At the PBEsol level, randomly placed Mo atoms on Si sites in molybdenum disilicide in I4/mmm, no. 139 (3.2 per 100 lattice sites, i.e. 5% of the Si sublattice, ferromagnetic initialization) (remark: relaxed without spin) shows a typical Mo–Mo nearest-neighbor distance of 3.10 Å, a typical shortest Mo–Si distance for each Mo atom of 2.58 Å and a typical Si–Si nearest-neighbor distance of 2.59 Å.